[r2SCAN meta-GGA] Sr-substituted m-phase ZrO₂ (P21/c) with a Sr cation fraction of 3.12% and a compensating O-vacancy fraction of 1.56%, clamped to the polar phase's (001) plane at -3% biaxial strain, in its own lowest orientation, one quasi-random Zr31SrO63 cell (remark: not checked against measurements): average clamped static dielectric constant = 19.1, static εzz at fixed strain, z along the film normal, the long axis along z and the twofold axis normal to z = 16.5, average ion-clamped dielectric constant ε∞ = 4.84, minimum principal value of the static relative permittivity tensor at fixed strain = 16.2, intermediate principal component of the static permittivity tensor (clamped) = 20.1, largest principal static εr at constant strain = 20.9
[DFT (PBEsol)] monoclinic ZrO₂ (P21/c), clamped to the polar phase's (011) plane at -1% biaxial strain, in its own lowest orientation (remark: not checked against measurements): average clamped static dielectric constant = 23.9, static permittivity normal to the film (at fixed strain, with its long axis at about 45° to the film's normal, its twofold axis in the film's plane and the normal within its acute angle) = 21.2, average ion-clamped dielectric constant ε∞ = 5.30, minimum principal value of the static relative permittivity tensor at fixed strain = 18.0, intermediate principal component of the static permittivity tensor (clamped) = 25.0, largest principal static εr at constant strain = 28.6
[DFT (PBEsol)] Ruddlesden-Popper-type Ba₃Zr₂O₇, (001) film at 0% biaxial strain, space group Cmcm, the ideal Ruddlesden-Popper cell's axes a ≤ b, single domain at 0 K and fixed strain (remark: not checked against measurements; functionals give different space groups): average static permittivity ⟨εs⟩ = 43.8, static out-of-plane permittivity = 25.7, static relative permittivity along the a axis = 52.9, zero-frequency dielectric constant for E ∥ b = 52.9, static permittivity εc = 25.7
[DFT (PBEsol)] polar Pca2₁ phase of ZrO₂ with 6.25 cat.% Gd and compensating vacancies on 1.56% of O sites, (111) film at -2% biaxial strain, one quasi-random Zr30Gd2O63 cell (remark: not checked against measurements; the polar phase is strongly distorted): average clamped static dielectric constant = 31.9, film k value (static, out-of-plane, fixed strain) = 31.9, average ion-clamped dielectric constant ε∞ = 5.44, static dielectric tensor component ε11 at fixed strain, with 1 along the long axis a = 23.1, εb at fixed strain (static) = 31.6, εcc(0) at fixed strain, c being the polar axis = 40.9
[r2SCAN+rVV10 with PBEsol's Born charges and ε∞] SrHfO₃ in its perovskite form, (110) film at -2% biaxial strain, space group Pnma, pseudocubic axes a ≤ b, single domain at 0 K and fixed strain (remark: not checked against measurements): average static permittivity ⟨εs⟩ = 23.8, static out-of-plane permittivity = 28.0, static relative permittivity along the a axis = 25.1, zero-frequency dielectric constant for E ∥ b = 25.1, static permittivity εc = 21.3
[DFT (PBEsol)] rutile-type TiO₂–SnO₂ superlattice with (110) interfaces, 2 and 2 cation planes in turn, stress-free, space group P-1, the ideal rutile cell's axes a ≤ b, single domain at 0 K and fixed strain (remark: the same calculation in r2SCAN+rVV10 missed its lab check; undoped rutile TiO2 comes out much too soft): average static permittivity ⟨εs⟩ = 44.1, out-of-plane static dielectric constant = 24.7, static relative permittivity along the a axis = 23.3, zero-frequency dielectric constant for E ∥ b = 22.4, static permittivity εc = 86.6
[r2SCAN+rVV10] polar orthorhombic (Pca21) Hf0.5Zr0.5O2 with Ba on 3.12% of the cation sites and compensating vacancies on 1.56% of the O sites, (111) film at +2% biaxial strain, one quasi-random Zr16Hf15BaO63 cell (remark: not checked against measurements): average clamped static dielectric constant = 25.7, film k value (static, out-of-plane, fixed strain) = 23.9, average ion-clamped dielectric constant ε∞ = 4.86, static dielectric tensor component ε11 at fixed strain, with 1 along the long axis a = 21.8, εb at fixed strain (static) = 27.1, εcc(0) at fixed strain, c being the polar axis = 28.0
[r2SCAN meta-GGA] tetragonal (P42/nmc) ZrO₂ co-doped with 6.25 at.% La and 6.25 at.% Ta (cation basis), clamped to the polar phase's (001) plane at -2% biaxial strain, in its own lowest orientation, one quasi-random Zr28La2Ta2O64 cell (remark: the same calculation in r2SCAN+rVV10 missed its lab check): average clamped static dielectric constant = 51.5, out-of-plane static permittivity at constant strain, with the four-fold axis perpendicular to the film = 21.9, minimum principal value of the static relative permittivity tensor at fixed strain = 21.5, intermediate principal component of the static permittivity tensor (clamped) = 59.8, largest principal static εr at constant strain = 73.2
[r2SCAN+rVV10 with PBEsol's Born charges and ε∞] Sn-doped rutile TiO₂ (4 Sn replacing Ti in 8 formula units), one quasi-random cell, stress-free, space group Cm, the ideal rutile cell's axes a ≤ b, single domain at 0 K and fixed strain (remark: this method missed its lab check; the cell is polar, so this may be a frozen ferroelectric's response; undoped rutile TiO2 comes out much too soft): average static permittivity ⟨εs⟩ = 41.4, static relative permittivity along the a axis = 40.6, zero-frequency dielectric constant for E ∥ b = 40.6, static permittivity εc = 43.0
[r2SCAN+rVV10 with PBEsol's Born charges and ε∞] rutile TiO₂ with 2 Al_Ti and 1 V_O per 8-f.u. cell, lowest arrangement found, (001) film at 0% biaxial strain, space group Cm, the ideal rutile cell's axes a ≤ b, single domain at 0 K and fixed strain (remark: this method missed its lab check; undoped rutile TiO2 comes out much too soft): average static permittivity ⟨εs⟩ = 42.0, static out-of-plane permittivity = 67.2, static relative permittivity along the a axis = 29.4, zero-frequency dielectric constant for E ∥ b = 29.4, static permittivity εc = 67.2
[r2SCAN meta-GGA] P42/nmc tetragonal ZrO₂, Sm on 12.5% of cation sites, compensating O vacancies on 3.12% of O sites, stress-free, one quasi-random Zr28Sm4O62 cell (remark: the same calculation in r2SCAN+rVV10 missed its lab check; the tetragonal cell is distorted, and is tetragonal only on average; the cell is held, and may deform if free): average clamped static dielectric constant = 39.2, minimum principal value of the static relative permittivity tensor at fixed strain = 30.1, intermediate principal component of the static permittivity tensor (clamped) = 36.1, largest principal static εr at constant strain = 51.4
[HSE06 hybrid DFT] La,Nb-codoped polar orthorhombic ZrO₂ (Pca2₁) with 6.25% La and 6.25% Nb on the cation sites, stress-free, one quasi-random Zr28La2Nb2O64 cell: average clamped static dielectric constant = 27.8, static dielectric tensor component ε11 at fixed strain, with 1 along the long axis a = 22.5, εb at fixed strain (static) = 30.3, εcc(0) at fixed strain, c being the polar axis = 30.6
[DFT-LDA] polar orthorhombic (Pca21) ZrO2 with La on 6.25% of the cation sites and compensating vacancies on 1.56% of the O sites, (001) film at +1% biaxial strain, one quasi-random Zr30La2O63 cell (remark: not checked against measurements): average clamped static dielectric constant = 26.6, film k value (static, out-of-plane, fixed strain) = 28.4, average ion-clamped dielectric constant ε∞ = 5.45, static dielectric tensor component ε11 at fixed strain, with 1 along the long axis a = 22.8, εb at fixed strain (static) = 28.5, εcc(0) at fixed strain, c being the polar axis = 28.4
[r2SCAN+rVV10] Ce-doped tetragonal Hf₀.₅Zr₀.₅O₂ (P42/nmc) with 6.25% of the cation sites substituted, clamped to the polar phase's (111) plane at -1% biaxial strain, in its own lowest orientation, one quasi-random Hf15Zr15Ce2O64 cell (remark: this method missed its lab check; functionals disagree widely): average clamped static dielectric constant = 77.6, static permittivity normal to the film at fixed strain, with its fourfold axis at about 55° to the film's normal = 120.0, minimum principal value of the static relative permittivity tensor at fixed strain = 19.0, intermediate principal component of the static permittivity tensor (clamped) = 49.8, largest principal static εr at constant strain = 164.0
[r2SCAN meta-GGA] tetragonal (P42/nmc) HfO2 with Ca on 3.12% of the cation sites and compensating vacancies on 1.56% of the O sites, clamped to the polar phase's (001) plane at -2% biaxial strain, in its own lowest orientation, one quasi-random Hf31CaO63 cell (remark: the same calculation in r2SCAN+rVV10 missed its lab check): average clamped static dielectric constant = 58.5, static permittivity normal to the film at fixed strain, with its fourfold axis in the film's plane = 88.8, minimum principal value of the static relative permittivity tensor at fixed strain = 18.5, intermediate principal component of the static permittivity tensor (clamped) = 67.8, largest principal static εr at constant strain = 89.2
[DFT (PBEsol)] rutile TiO₂ with 1 Ti replaced by Al and 1 by Ta in a supercell of 8 formula units, lowest arrangement found, (101) film clamped to the lattice of IrO2, space group P1, the ideal rutile cell's axes, single domain at 0 K and fixed strain (remark: the same calculation in r2SCAN+rVV10 missed its lab check; for one orientation of the dopants; undoped rutile TiO2 comes out much too soft): average static permittivity ⟨εs⟩ = 115, static out-of-plane permittivity = 128, static relative permittivity along the a axis = 140, zero-frequency dielectric constant for E ∥ b = 104, static permittivity εc = 102
[r2SCAN meta-GGA] P21/c monoclinic phase of ZrO₂ with Te dopants occupying 3.12% of cation sites, stress-free, one quasi-random Zr31TeO64 cell: average clamped static dielectric constant = 20.6, minimum principal value of the static relative permittivity tensor at fixed strain = 17.2, intermediate principal component of the static permittivity tensor (clamped) = 21.8, largest principal static εr at constant strain = 23.0
[r2SCAN meta-GGA] polar Pca2₁ phase of HfO₂ with 6.25 cat.% Cr and compensating vacancies on 1.56% of O sites, stress-free, one quasi-random Hf30Cr2O63 cell: average clamped static dielectric constant = 21.0, static dielectric tensor component ε11 at fixed strain, with 1 along the long axis a = 18.7, εb at fixed strain (static) = 22.7, εcc(0) at fixed strain, c being the polar axis = 21.6
[r2SCAN+rVV10] polar orthorhombic ZrO₂ doped with 6.25% Ce (cation-site basis), dopant-ordered by filling adjacent cation planes perpendicular to the Pca2_1 c axis in turn, stress-free, Zr30Ce2O64 cell: average clamped static dielectric constant = 26.6, static dielectric tensor component ε11 at fixed strain, with 1 along the long axis a = 22.4, εb at fixed strain (static) = 27.9, εcc(0) at fixed strain, c being the polar axis = 29.5
[DFT (PBEsol)] tetragonal (P42/nmc) ZrO2 with Gd on 12.5% of the cation sites and compensating vacancies on 3.12% of the O sites, stress-free, one quasi-random Zr28Gd4O62 cell (remark: the same calculation in r2SCAN+rVV10 missed its lab check; the cell is held, and may deform if free): average clamped static dielectric constant = 37.4, minimum principal value of the static relative permittivity tensor at fixed strain = 31.3, intermediate principal component of the static permittivity tensor (clamped) = 36.2, largest principal static εr at constant strain = 44.8
[DFT-LDA] (Sc, Ta) co-doped SrTiO₃ perovskite (1 Sc and 1 Ta on Ti sites per 4 f.u.), lowest arrangement found, stress-free, space group P1, pseudocubic axes a ≤ b ≤ c, single domain at 0 K and fixed strain (remark: the same calculation in r2SCAN+rVV10 missed its lab check; a very soft mode makes the permittivity uncertain along one axis; functionals disagree over twofold along one direction; functionals disagree on how polar it is; the cell is polar, so this may be a frozen ferroelectric's response; omits the quantum motion that keeps real SrTiO3 non-polar): average static permittivity ⟨εs⟩ = 196, static relative permittivity along the a axis = 211, zero-frequency dielectric constant for E ∥ b = 307, static permittivity εc = 68.2
[DFT (PBEsol)] rutile TiO₂ with 2 Al_Ti and 1 V_O per 16-f.u. cell, lowest arrangement found, (101) film strained 50% of the way to the lattice of SnO2, space group P1, the ideal rutile cell's axes, single domain at 0 K and fixed strain (remark: the same calculation in r2SCAN+rVV10 missed its lab check; the rutile cell can't hold a distortion that may lower it; for one orientation of the dopants; the cell is polar, so this may be a frozen ferroelectric's response; undoped rutile TiO2 comes out much too soft): average static permittivity ⟨εs⟩ = 103, static out-of-plane permittivity = 122, static relative permittivity along the a axis = 91.3, zero-frequency dielectric constant for E ∥ b = 96.1, static permittivity εc = 120
[r2SCAN meta-GGA] polar Pca2₁ phase of ZrO₂ with 6.25 cat.% Lu and compensating vacancies on 1.56% of O sites, stress-free, one quasi-random Zr30Lu2O63 cell: average clamped static dielectric constant = 25.6, static dielectric tensor component ε11 at fixed strain, with 1 along the long axis a = 21.5, εb at fixed strain (static) = 27.1, εcc(0) at fixed strain, c being the polar axis = 28.2
[DFT (PBEsol)] rutile-type TiO₂, (001) film at +3% biaxial strain, space group I-4, the ideal rutile cell's axes a ≤ b, single domain at 0 K and fixed strain (remark: the same calculation in r2SCAN+rVV10 missed its lab check; undoped rutile TiO2 comes out much too soft): average static permittivity ⟨εs⟩ = 137, static out-of-plane permittivity = 212, static relative permittivity along the a axis = 99.0, zero-frequency dielectric constant for E ∥ b = 99.0, static permittivity εc = 212